r²SCAN gives cubic InTe (space group Fm-3m) a difference in %R between polarizations (λ = 532 nm) of 0 points.